Simulation summary

Within r2SCAN on HSE06 geometries, the beryllium-phosphorus pair (Be_i–P_N) in alpha-GaN (charge +1, spin 1/2, about Cs symmetry, nucleus: Ga with 4 N at 1.93 to 2.02 Å, 3.74 Å from the atom with the most spin, mean of 2 alike) (remark: this charge is never the stable one; the isotropic part lacks core polarization; in a test radical the isotropic part was over 25% off the all-electron value) is found to have an A_iso(⁶⁹Ga) of 77.3 MHz and a ⁶⁹Ga anisotropic hyperfine parameter b (A∥ = a + 2b) of 2.41 MHz.